We ran DFT (LDA) on Cs2NaBiCl6 (Fm-3m) and found that its E_form is -1.79 eV per atom.

We ran r2SCAN0 on rhombohedral TiF₃ and found that its spin moment per Ti atom is 0.72 μB.

We ran DFT-PBEsol on orthorhombic CeRhAs (Pnma) and found that its E_form is -1.11 eV per atom.

We ran BLYP on cubic EuTiO₃ (Pm3̄m) and found that its E_form is -3.25 eV per atom.